Simulation summary

| crystal | symmetry | system | method | remark | result |
|---|---|---|---|---|---|
| rhombohedral Ag1 Ga1 Sr1 Zn1 | R3m | - | PBEsol | - | V/N 23.1 Å^3/atom |
| monoclinic B2 Ca2 Mg1 O6 | C2/m | - | PBEsol | without LO-TO splitting | highest Γ-point phonon frequency 1299 cm⁻¹ |
| B2AsP | P-4m2 | - | HSE06 | doubtful: it includes the strain energy of another functional's geometry | mixing enthalpy with respect to F$\bar{4}$3m BP and F$\bar{4}$3m BAs 16.12 meV/atom |
| orthorhombic Ca1 O8 Te1 Zr2 | Cmmm | +3% biaxial strain parallel to (001), zero out-of-plane strain | HSEsol | - | min. optical phonon freq. at Γ (imag. as negative) 96.48 cm⁻¹ |
| monoclinic F1 Sc1 Se1 | C2/m | cell parameters taken from InSeF | r²SCAN+D3(BJ) | without LO-TO splitting | highest Γ-point phonon frequency 416 cm⁻¹ |
| rhombohedral La1 O6 Ru1 Sr2 | R$\bar{3}$ | - | rSCAN | not the ground state; doubtful: it includes the strain energy of another functional's geometry | heat of formation -2.66 eV atom⁻¹ |
| monoclinic ordered Zn$_{0.75}$Cd$_{0.25}$S$_{0.5}$Se$_{0.5}$ | Cm | - | HSE06 | - | density ρ 4.809 g/cm3; mean nearest-neighbour (NN) spacing 2.406 Å; lattice parameter a 14.85 Å; unit-cell edge length b 4.008 Å; c 6.951 Å; lattice angle β of the conventional cell 117.6 degrees |
| WMo2Mn | F-43m | - | MACE-MPA-0 (machine-learned potential) | - | VRH shear modulus G 103.2 GPa; E$_{Hill}$ 272.1 GPa; C$_{11}$ 381.4 GPa; C$_{12}$ 183.7 GPa; C$_{44}$ 106.2 GPa; Poisson's ratio (Voigt–Reuss–Hill average) 0.318 |